{"formula": "ScHf2Fe9", "sg": "R-3m", "case": "-3% uniaxial strain along [0001]", "xc": "PET-OMat-S (machine-learned potential)", "average volume per atom [Å³/atom]": 13.3}
{"formula": "orthorhombic SnV2", "sg": "Cmcm, orthorhombic", "xc": "r2SCAN+D3(BJ)-ATM", "average volume per atom [Å³/atom]": 15.5}